{"formula": "Zr2ZnO", "sg": "Cmcm", "xc": "HSE06", "mean atomic volume [Å³/atom]": 15.4}
{"formula": "Co1 In2 S4", "sg": "I-4", "xc": "PBEsol", "net magnetic moment μ [μB/atom]": 0.43}